Q: What does PBE give for TiTaSiGe (#8)?
A: The mean atomic volume is 16.0 Å³/atom.

Q: What does r2SCAN give for TaNbWC3 (#156) ([0001] axis strained uniaxially by -1.5%) (remark: doubtful: the k-mesh, or the interpolation on it, may be too coarse)?
A: The density of states within about 0.2 eV of the Fermi energy is 0.377 states/eV per atom.